{"compound": "Pt2WGe3 (010)", "space_group": "Pmc2_1", "system": "t_film = 9.3 Å", "method": "DFT-LDA", "work function [eV]": 4.92}